Computed values

Calculations on Sb₂O₅ (C2/c) with r2SCAN+rVV10 yield a bulk modulus B0 of 159 GPa. Calculations on V₃Si₂O₈ (P2₁/c) with HSE06 yield a calculated Eg of 0.7 eV. Calculations on Ra₃Bi₂O₆ (I4/mmm) with r2SCAN yield a shear modulus G of 31 GPa and a Young's modulus (Y) of 82 GPa. Calculations on AsSCl (P2₁/c) with r2SCAN+rVV10 yield a mean atomic volume of 25 Å^3/atom. With r2SCAN+rVV10, we obtain for Pb₃SiTe₄ (Pm3̄m) (remark: without spin-orbit coupling) a calculated Eg of 0.3 eV. Calculations on CuV₆O₁₅ (P1) with r2SCAN+U (remark: the magnetic order is undecided) yield a largest atom-resolved magnetic moment of 0.62 μ_B, a saturation magnetic polarisation Js of 0.04 T and a magnitude of the spin polarization at the Fermi level of 100 %. With r2SCAN, we obtain for the (130) surface of Hf3ZnO (Cmcm) an E_surf of 1.7 J m-2. Calculations on Ba₂NiZn (Amm2) with r2SCAN yield a magnetic moment per atom of 0.0 μB per atom. Calculations on Ga₂Te₂S (Imm2) with r2SCAN+rVV10 yield a density of 5.01 g cm⁻³, an E_hull (compound itself excluded from the hull) of 35 meV/atom and an energy of cohesion of 3.33 eV/atom. With r2SCAN, we obtain for MAX-phase Ti₂GaN a magnetic moment per atom of 0.0 μB per atom. With r2SCAN+rVV10, we obtain for BaCd₂O₃ (Pmmn) a density of 7.18 g cm⁻³, an E_hull (compound itself excluded from the hull) of 23 meV/atom and an energy of cohesion of 4.07 eV/atom. Calculations on a (001)-oriented Zr₄ZnO₂ surface (Cmcm) with r2SCAN yield an E_surf of 1.6 J m-2. With r2SCAN, we obtain for Co9Si4B2 (I-42m) a shear modulus G of 121 GPa and a Young's modulus (Y) of 311 GPa. Calculations on B2 MnZn (Pm3̄m) with r2SCAN yield an E_form of -0.1 eV/atom. Calculations on chalcopyrite CdSiAs₂ with a photovoltaic cell's simulation (drift-diffusion, with HSE06's gap and AMSET on r2SCAN's bands) yield a power conversion efficiency (PCE) under sunlight of 16.02 %, a solar cell fill factor in sunlight of 79 %, a short-circuit current per unit incident power under solar illumination of 217 mA/W and a Voc (solar illumination) of 0.94 V. In the lab, InP (F-43m) shows a shear modulus of 34 GPa and a Young's modulus of 93.8 GPa (zincblende, isotropic polycrystal average). With r2SCAN+rVV10, we obtain for zinc-blende InP (F-43m) a shear modulus G of 34 GPa and a Young's modulus (Y) of 88 GPa. With PBEsol+DMFT at 600 K with U = 2 eV and J = 0.76 eV, paramagnetic, we obtain for MgMnTi2O6 (R3) (u: 2.0, j: 0.76, double counting: following, bands: pbesol, kelvin: 600) a calculated paramagnetic-phase band gap from dynamical mean-field theory of 1.75 eV, a largest long-lived local moment of the paramagnet along a single axis from dynamical mean-field theory of 4.65 μ_B and a largest instantaneous local magnetic moment along one axis from DMFT of 4.69 μ_B. With r2SCAN, we obtain for NaSr₃SbO₆ (R3̄c) a density of 5.23 g cm⁻³, an E_hull (compound itself excluded from the hull) of -73 meV/atom and an energy of cohesion of 4.95 eV/atom. With HSE06, we obtain for Ba2CuSeO6 (I4/mmm) an E_form of -1.6 eV/atom. With r2SCAN, we obtain for a (130)-oriented Hf₃Se₄ surface (Cmmm) (remark: perhaps lowered by a distortion) an E_surf of 0.4 J m-2. Calculations on HgZnTeS (R3m) with r2SCAN+rVV10 yield an E_form of -0.4 eV/atom. Calculations on VNiAl (Cmcm) with r2SCAN yield a density of 6.07 g cm⁻³, an E_hull (compound itself excluded from the hull) of 29 meV/atom, an energy of cohesion of 4.75 eV/atom and a DOS at the Fermi level of 0.85 per eV per atom. With r2SCAN, we obtain for Li₂Cd₃O₄ (R3̄m) a mean atomic volume of 11 Å^3/atom. Calculations on Ti₄TaB₆ (Cmmm) with r2SCAN yield a density of 6.52 g cm⁻³, an E_hull (compound itself excluded from the hull) of 41 meV/atom, an energy of cohesion of 6.73 eV/atom and a DOS at the Fermi level of 0.41 per eV per atom.